Computed values

tetragonal AuRhSc2 in P4/mmm, #123 | MACE-MPA-0 (machine-learned potential) | elastic constant C44 43.50 GPa | Poisson's ratio (Hill average) 0.331 | longitudinal speed of sound in a polycrystal 4.135 km/s | transverse speed of sound in a polycrystal 2.078 km/s | elastic Debye temperature 263.6 K
tetragonal In2Se5 in I4/m, #87 | MACE-MPA-0 (machine-learned potential) | elastic constant C44 8.02 GPa | Poisson's ratio (Hill average) 0.156 | longitudinal speed of sound in a polycrystal 2.431 km/s | transverse speed of sound in a polycrystal 1.552 km/s | elastic Debye temperature 162.4 K